Calculated properties

| compound | symmetry | method | result |
|---|---|---|---|
| WRuLiO6 | P-421m, no. 113 | r2SCAN+U | energy above the convex hull of competing phases 15 meV atom⁻¹ |
| Mn7K6Sb3O18 | P-1, no. 2 | r2SCAN+U | energy above the convex hull of competing phases 17 meV atom⁻¹ |
| ZnCo2V | Fm-3m, no. 225 | r²SCAN | energy above the convex hull of competing phases -59 meV atom⁻¹; N(EF) 0.35 per eV per atom |
| P2HI5O2 | P1, no. 1 | optB86b-vdW | energy above the convex hull of competing phases 173 meV atom⁻¹ |
| FeMnO3 | Cc, no. 9 | r2SCAN+U | energy above the convex hull of competing phases 30 meV atom⁻¹ |
| Mo6Os2Rb2O27 | P-1, no. 2 | r2SCAN+U | energy above the convex hull of competing phases 17 meV atom⁻¹ |
| Pb2OI2 | Ibam | r2SCAN+rVV10 | energy above the convex hull of competing phases 29 meV atom⁻¹ |
| MnO2 | P2/m, no. 10 | r2SCAN+U | energy above the convex hull of competing phases 30 meV atom⁻¹ |